Simulation summary

We ran HSE06 on r2SCAN+rVV10 geometries on a slab model of the tetragonal Hf<sub>0.5</sub>Zr<sub>0.5</sub>O<sub>2</sub> (112) surface (P42/nmc, free-standing, 8 cation layers) (indexed with a = 3.6 Å, b = 3.6 Å, c = 5.2 Å, Hf and Zr on alternating planes, each surface with 1 × (2 F in place of one O) per 37 Å²) (remark: not checked against measurements; it may have no barrier to the lower form; rough, as the bare film leaves this phase; only metastable) and found that its energy change from the bare film (per O replaced by 2 F, taking up HF and giving off H2O, negative if favorable) is -2.728 eV. When a slab model of the tetragonal ZrO<sub>2</sub> (110) surface (P42/nmc, free-standing, 6 cation layers) (reference cell for hkl: 3.6 × 3.6 × 5.2 Å, adsorbate loading per face: 1 H<sub>2</sub>O per 26 Å²) is calculated with r2SCAN on r2SCAN+rVV10 geometries (remark: the same calculation in r2SCAN+rVV10 missed its lab check; the bare film is only metastable; it may have no barrier to the lower form; only metastable), the energy change from the bare film (per H2O taken up, negative if favorable) is -1.795 eV.